Calculated properties

Task: estimate the r2SCAN molecular dynamics result for the recoil ejection of O from the surface of bare bixbyite Y2O3(111) (single trajectory, 12.43 eV given to the O on top of the slab (3 O-Y bonds to the surface), directed 25° off the outward normal along a random unobstructed azimuth, 1.94 nm² lateral cell, 0 K).
Answer: E⊥(O) at t = 5.22 fs 9.11 eV, E⊥(O) at t = 10.07 fs 7.10 eV, E⊥(O) at t = 15.52 fs 4.99 eV, E⊥(O) at t = 22.82 fs 3.42 eV, E⊥(O) at t = 30.88 fs 2.53 eV and E⊥(O) at t = 40.75 fs 1.93 eV